PET-OMat-S (machine-learned potential) gives Co3InPbS2 (space group R-3m) (remark: without LO-TO splitting) an ω_max(Γ) of 398 cm⁻¹.
PET-OMat-S (machine-learned potential) predicts that orthorhombic PdMn3 (space group Pmm2, No. 25) (remark: without LO-TO splitting) has an ω_max(Γ) of 249 cm⁻¹.